Computed values

Compound	Symmetry	System	measured	Method	Remark	Result
rhombohedral perovskite KNbO3	-	In-on-Nb substitution (In_Nb), 1 in 7	-	AM05	-	calculated max. energy gap near EF 2.143 eV; calculated HOMO-LUMO energy gap ΔEHL 0.000 eV
InGa7P5As3	Pm	Sn-on-Ga substitution (Sn_Ga) (site 2 of 7), 1 in 28	-	HSE	-	calculated max. energy gap near EF 1.538 eV; calculated HOMO-LUMO energy gap ΔEHL 0.000 eV
B6P2AsSb3	P3m1	neutral Sb vacancy (V_Sb) (site 2 of 3), 48-atom cell	-	r²SCANh	-	calculated max. energy gap near EF 0.830 eV; calculated HOMO-LUMO energy gap ΔEHL 0.830 eV; net spin magnetization integrated over the cell 1 μ_B; maximum site-projected spin moment 0.325 μ_B
Rb2Mg3GeP4	C222	Si-on-P substitution (Si_P), 1 in 16	-	DD-RSH-CAM	-	calculated max. energy gap near EF 1.320 eV; calculated HOMO-LUMO energy gap ΔEHL 1.320 eV; net spin magnetization integrated over the cell 1 μ_B; maximum site-projected spin moment 0.202 μ_B
AgGaSnS4	I-4	Bi-on-Sn substitution (Bi_Sn), 1 in 5	-	DD-RSH-CAM	doubtful	calculated max. energy gap near EF 1.206 eV
Cs2Zn3S4	Ibam	-	-	DD-r²SCANH	-	calculated max. energy gap near EF 4.959 eV; calculated HOMO-LUMO energy gap ΔEHL 4.959 eV
B6P3AsSb2	Cm	Se substituting for Sb (site 2 of 2), 1 in 12	-	PBE0-1/3	-	calculated max. energy gap near EF 0.612 eV; calculated HOMO-LUMO energy gap ΔEHL 0.000 eV
CaPb2Br6	-	Se-on-Br substitution (Se_Br) (next to 3 Pb) in a sheet, 1 in 18	-	HISS	-	calculated max. energy gap near EF 2.400 eV; calculated HOMO-LUMO energy gap ΔEHL 1.534 eV; net spin magnetization integrated over the cell 1 μ_B; maximum site-projected spin moment 0.607 μ_B
Mo2SSe2Te	P3m1	neutral S vacancy, 24-atom cell	-	HSE	-	calculated max. energy gap near EF 0.293 eV; calculated HOMO-LUMO energy gap ΔEHL 0.293 eV
CdHg2S2Se	C2	neutral S vacancy, 24-atom cell	-	mBEEF	-	calculated max. energy gap near EF 1.464 eV; calculated HOMO-LUMO energy gap ΔEHL 1.464 eV
CaTiO3	Imma	neutral O vacancy (V_O) (3-fold site), 40-atom cell	undoped CaTiO3 (Pnma): band gap = 3.5 eV (powder)	r²SCAN+D3(BJ)-ATM	doubtful: the moment doesn't fit the electron count, so bands are partly filled on this k-mesh	calculated max. energy gap near EF 2.406 eV; calculated HOMO-LUMO energy gap ΔEHL 0.000 eV
POF	P2_1	-	-	BEEF-vdW	-	calculated max. energy gap near EF 4.175 eV; calculated HOMO-LUMO energy gap ΔEHL 4.175 eV
zinc-blende BeS	F-43m	-	band gap = 5.5 eV	HSE	-	calculated max. energy gap near EF 4.063 eV; calculated HOMO-LUMO energy gap ΔEHL 4.063 eV
Na2ScSbSe4	P2/m	Ge-on-Sb substitution (Ge_Sb), 1 in 4	-	HSE	-	calculated max. energy gap near EF 1.747 eV; calculated HOMO-LUMO energy gap ΔEHL 0.000 eV
In2Ga2Se3Te	Cm	neutral antisite Te on the Se sublattice (Te_Se) (site 2 of 3), 48-atom cell	-	r²SCAN+D3(BJ)	-	calculated max. energy gap near EF 0.874 eV; calculated HOMO-LUMO energy gap ΔEHL 0.874 eV
15R-SiC	-	-	band gap = 3.02 eV (15R, 0 K, indirect)	HSE	-	calculated max. energy gap near EF 2.891 eV; calculated HOMO-LUMO energy gap ΔEHL 2.891 eV